First-principles data

Formula, Space group, Theory, Result
PuSnCl5, P2_1/m, r2SCAN+rVV10, nearest-neighbour Pu–Cl distance 2.70 Å; nearest-neighbour Sn–Cl distance 2.72 Å
Gd2NF3, C2/m, DFT-r2SCAN, nearest-neighbour Gd–N distance 2.26 Å; nearest-neighbour Gd–F distance 2.32 Å